Computed values

When an F atom (bonded to C, and to Zr of the surface) of intact adsorbed hexafluoroacetylacetone (enol) on bare, unpassivated (-111) surface of the monoclinic polymorph of ZrO2 (coverage 0.75 per nm²) is calculated with PBEsol ΔSCF on r²SCAN+rVV10 geometries (remark: not checked against measurements; at best metastable, as a reacted form is lower), the core-level F 1s binding-energy shift (relative to F bonded to C in gaseous Hhfac, 1.35 Å from its heavy neighbour) is -1.70 eV.
We ran rev-vdW-DF2 on OH adlayer on the Al-terminated Al3Ti (110) facet (1.4 nm² cell) (remark: the surface itself rearranges; at best metastable in rev-vdW-DF2; may be far too high, as forms that rebuild the surface were set aside) and found that its work function (17.1 per nm²) is 2.08 eV and its mean Bader charge per adsorbate (17.1 per nm²) is -0.92 e.
We ran CCSD(T)//ωB97X-D3(BJ) on gaseous MoOS2 (name: oxodisulfidomolybdenum) (remark: not checked against measurements) and found that its adiabatic ionization energy (the cation is rearranged) is 8.69 eV, its vertical electron affinity is 3.07 eV, its adiabatic electron affinity is 3.46 eV and its anion vertical detachment energy is 3.84 eV.
We ran scalar-relativistic r²SCAN on a pair of neutral N and Cl atoms in vacuum (lowest electronic state found, the interaction energy over the bare nuclei's repulsion) (remark: not checked against measurements) and found that its screening function (1.4 Å apart) is -0.00184.
We ran optB88-vdW//rev-vdW-DF2 on the dissociation of adsorbed Ta(CO)2 into adsorbed Ta(CO) and CO on the Si-terminated TaSi2(10-12) surface (remark: the same calculation in rev-vdW-DF2 missed its lab check; the barrier may be too low, as DFT didn't follow the whole path) and found that its activation barrier from the adsorbed reactant is 0.53 eV.
We ran PBE0-D3(BJ)//ωB97X-D3(BJ) on the reaction RuF2Cl2(g) + e⁻ → RuF2Cl⁺(g) + Cl⁻(g) + e⁻ (remark: not checked against measurements; a ground state's spin is unsure) and found that its thermochemical threshold energy at 0 K is 8.86 eV.
When the reaction [C4H12NSi]* + Ru(tmm)(CO)3 → [C4H12NSi]Ru(tmm)(CO)2* + CO (Ru(tmm)(CO)3 = tricarbonyl(trimethylenemethane)ruthenium) at a full inhibitor layer of bis(dimethylamino)dimethylsilane (bound by SiMe2(NMe2)2 + H* → SiC4H12N* + C2H7N; 1.8 per nm²) on a-Al2O3 with a surface OH coverage of 7.2 per nm² (1.11 nm² cell, gas at 10 Pa) is calculated with transition-state theory on HSE06-D3(BJ)//r²SCAN+rVV10 (remark: not checked against measurements; an unconfirmed saddle; one patch of a glass that a learned potential made; the slab has a lower form; with estimated vibrations), the Arrhenius activation energy of the reaction from the adsorbed state (250 °C) is 2.06 eV, the log10 of the rate constant of the reaction from the adsorbed state in s⁻¹ (250 °C) is -7.9, the log10 of the reverse rate constant in s⁻¹ (250 °C) is 5.8 and the log10 of the reaction probability per collision (250 °C) is -21.0.
When a Zn atom (bonded to 4 O; 3.17 Å from the defect) at an O vacancy holding one H (charge +1; as H on metal; the missing O was bonded to 3 Ga; nearest metals Ga at 1.7 Å, Ga at 1.8 Å, Ga at 2.2 Å, Ga at 3.5 Å and Ga at 3.5 Å) in a-GaZnO (Ga:Zn = 5:1) is calculated with r²SCAN (remark: not checked against measurements; a learned potential made the glass; without the cell's charged background, about 0.2 eV higher per unit of positive charge; with the core hole its sign may differ), the initial-state Zn 1s binding-energy shift (relative to its element's mean in the defect-free film) is 0.32 eV and the initial-state Zn 1s binding-energy shift (relative to the same atom without the defect) is 0.47 eV.